DFT results

DFT-r2SCAN run on Mg3 P2 (P4₂/nmc), at T = 600 K finished: cubic forces at classical thermal displacements percent of harmonic = 27, four phonon percent of heat carrying phonons scattering = 9, tunnelling percent of conductivity = 23